DFT (LDA) run on Zn0.67Mg0.33O (wurtzite), Sc content 12.5% of cation sites, compensating cation vacancies 6.25% of cation sites, zero pressure, one Zn23Mg16Sc6O48 SQS, single-domain state (remark: not checked against measurements) finished: elastic stiffness coefficient c11 (Voigt notation) = 171 GPa, elastic stiffness coefficient c12 (Voigt notation) = 111 GPa, elastic stiffness coefficient c13 (Voigt notation) = 90 GPa, elastic stiffness coefficient c33 (Voigt notation) = 66 GPa, elastic stiffness coefficient c44 (Voigt notation) = 46 GPa